amorphous Ga-Zn oxide (Ga:Zn = 1:1), Ga atom (bonded to 4 O; 2.92 Å from the defect) at an O vacancy with one H 2.4 Å away (charge -1; as H on metal; the missing O was bonded to 1 Ga and 2 Zn; the metals nearest to the vacant site are Ga at 1.4 Å, Zn at 1.6 Å, Zn at 1.7 Å, Ga at 3.3 Å and Ga at 3.4 Å) by r2SCAN (remark: not checked against measurements; a learned potential made the glass; metals trap two of the electrons; without the cell's charged background, about 0.2 eV higher per unit of positive charge; with the core hole its sign may differ) → initial-state gallium 1s core-electron binding energy minus its mean value in the film without defects 0.25 eV, initial-state gallium 1s core-electron binding energy minus that of the same atom without the defect -0.18 eV
amorphous In-Ga oxide (In:Ga = 1:5), Ga atom (bonded to 4 O; 3.81 Å from the defect) at interstitial H (charge +1; as a hydroxyl; nearest metals Ga at 2.5 Å, Ga at 2.6 Å, In at 2.8 Å, Ga at 2.8 Å and In at 2.9 Å) by r2SCAN (remark: not checked against measurements; a learned potential made the glass; without the cell's charged background, about 0.2 eV higher per unit of positive charge; with the core hole its sign may differ) → initial-state gallium 1s core-electron binding energy minus its mean value in the film without defects -0.15 eV, initial-state gallium 1s core-electron binding energy minus that of the same atom without the defect -0.01 eV
amorphous Ga-Zn oxide (Ga:Zn = 1:2), Ga atom (bonded to 4 O; 3.78 Å from the defect) at an O vacancy holding one H (charge +1; as H on metal; the missing O was bonded to 1 Ga and 3 Zn; nearest metals Ga at 1.8 Å, Zn at 2.3 Å, Zn at 2.4 Å, Zn at 2.5 Å and Zn at 3.6 Å) by r2SCAN (remark: not checked against measurements; a learned potential made the glass; without the cell's charged background, about 0.2 eV higher per unit of positive charge; with the core hole its sign may differ) → initial-state gallium 1s core-electron binding energy minus its mean value in the film without defects -0.01 eV, initial-state gallium 1s core-electron binding energy minus that of the same atom without the defect -0.05 eV
a-Ga₂O₃, Ga atom (bonded to 5 O; 3.93 Å from the defect) at interstitial H (charge -1; as H on metal; nearest metals Ga at 1.6 Å, Ga at 2.3 Å, Ga at 3.0 Å, Ga at 3.1 Å and Ga at 3.2 Å) by r2SCAN (remark: not checked against measurements; a learned potential made the glass; usually not the lowest form at this charge; without the cell's charged background, about 0.2 eV higher per unit of positive charge; with the core hole its sign may differ) → initial-state gallium 1s core-electron binding energy minus its mean value in the film without defects -0.07 eV, initial-state gallium 1s core-electron binding energy minus that of the same atom without the defect -0.23 eV
amorphous In-Ga-Zn oxide (In:Ga:Zn = 1:4:1), Ga atom (bonded to 5 O; 2.38 Å from the defect) (the lower in shift of 2 such) at interstitial H (charge +1; as a hydroxyl; nearest metals Ga at 2.4 Å, Ga at 2.4 Å, Zn at 2.4 Å, Ga at 2.8 Å and Zn at 3.1 Å) by r2SCAN (remark: not checked against measurements; a learned potential made the glass; without the cell's charged background, about 0.2 eV higher per unit of positive charge; with the core hole its sign may differ) → initial-state gallium 1s core-electron binding energy minus its mean value in the film without defects 0.06 eV, initial-state gallium 1s core-electron binding energy minus that of the same atom without the defect 0.14 eV
amorphous indium-gallium oxide (1:2 In:Ga), Ga atom (with a share of the trapped electrons; neighbours O at 1.78, 1.93 and 1.94 Å; nearest metal Ga at 2.39 Å; 2.5 Å from the defect) at an O vacancy holding one H (charge -1; as H on metal; the missing O was bonded to 3 Ga; nearest metals Ga at 1.9 Å, Ga at 2.2 Å, Ga at 2.5 Å, Ga at 2.5 Å and Ga at 2.9 Å) by r2SCAN (remark: not checked against measurements; a learned potential made the glass; metals trap two of the electrons, and in HSE06 such forms are almost never as stable as charge +1; includes a lasting rearrangement of the glass; without the cell's charged background, about 0.2 eV higher per unit of positive charge; with the core hole its sign may differ) → initial-state gallium 1s core-electron binding energy minus its mean value in the film without defects -0.46 eV, initial-state gallium 1s core-electron binding energy minus that of the same atom without the defect -0.26 eV
amorphous gallium-zinc oxide (2:1 Ga:Zn), Ga atom (bonded to 4 O; 3.97 Å from the defect) at interstitial H (charge -1; as a hydroxyl; nearest metals Ga at 2.4 Å, Zn at 2.5 Å, Zn at 3.1 Å, Ga at 3.1 Å and Zn at 3.2 Å) by r2SCAN (remark: not checked against measurements; a learned potential made the glass; it may ionize in a larger cell; metals trap two of the electrons; without the cell's charged background, about 0.2 eV higher per unit of positive charge; with the core hole its sign may differ) → initial-state gallium 1s core-electron binding energy minus its mean value in the film without defects 0.25 eV, initial-state gallium 1s core-electron binding energy minus that of the same atom without the defect -0.16 eV
amorphous In-Ga-Zn oxide (In:Ga:Zn = 1:3:6), Ga atom (bonded to 4 O; 3.80 Å from the defect) at an O vacancy (charge +2; the missing O was bonded to 1 Ga and 2 Zn; nearest metals Zn at 1.8 Å, Ga at 2.4 Å, Zn at 2.5 Å, Zn at 2.7 Å and Ga at 2.8 Å) by r2SCAN (remark: not checked against measurements; a learned potential made the glass; includes a lasting rearrangement of the glass; without the cell's charged background, about 0.2 eV higher per unit of positive charge; with the core hole its sign may differ) → initial-state gallium 1s core-electron binding energy minus its mean value in the film without defects 0.14 eV, initial-state gallium 1s core-electron binding energy minus that of the same atom without the defect -0.12 eV
amorphous gallium-zinc oxide (5:1 Ga:Zn), Ga atom (neighbours O at 1.84, 1.84 and 1.87 Å; H at 1.60 Å; nearest metal Zn at 2.97 Å; 1.6 Å from the defect) at an O vacancy holding one H (charge +1; as H on metal; the missing O was bonded to 3 Ga; nearest metals Ga at 1.9 Å, Ga at 2.0 Å, Ga at 2.3 Å, Ga at 3.4 Å and Ga at 3.4 Å) by r2SCAN (remark: not checked against measurements; a learned potential made the glass; without the cell's charged background, about 0.2 eV higher per unit of positive charge; with the core hole its sign may differ) → initial-state gallium 1s core-electron binding energy minus its mean value in the film without defects 0.45 eV, initial-state gallium 1s core-electron binding energy minus that of the same atom without the defect 0.43 eV
amorphous In-Ga-Zn-O (In:Ga:Zn = 2:3:1), Ga atom (bonded to 4 O; 3.83 Å from the defect) at interstitial H (charge -1; as H on metal; nearest metals Ga at 1.9 Å, In at 1.9 Å, Ga at 3.0 Å, Ga at 3.2 Å and Ga at 3.3 Å) by r2SCAN (remark: not checked against measurements; a learned potential made the glass; usually not the lowest form at this charge; without the cell's charged background, about 0.2 eV higher per unit of positive charge; with the core hole its sign may differ) → initial-state gallium 1s core-electron binding energy minus its mean value in the film without defects -0.12 eV, initial-state gallium 1s core-electron binding energy minus that of the same atom without the defect -0.06 eV